Within DFT-r2SCAN, La3Zn2Ga3 (Cmcm) is found to have a 4s orbital population per Ga atom (occupied states) of 1.2, a DOS-weighted average of E − EF over occupied Ga 4s states of -6.21 eV, a 4p orbital population per Ga atom (occupied states) of 2.5 and a DOS-weighted average of E − EF over occupied Ga 4p states of -1.85 eV. C17H15ClN2O5 (P-1) was studied in r2SCAN+rVV10, where its 2p orbital population per C atom (occupied states) equals 2.7, its occupied C 2p band centre relative to the VBM equals -5.36 eV, its 1s orbital population per H atom (occupied states) equals 0.7, its occupied H 1s band centre relative to the VBM equals -5.71 eV, its 2p orbital population per O atom (occupied states) equals 4.3 and its occupied O 2p band centre relative to the VBM equals -4.73 eV.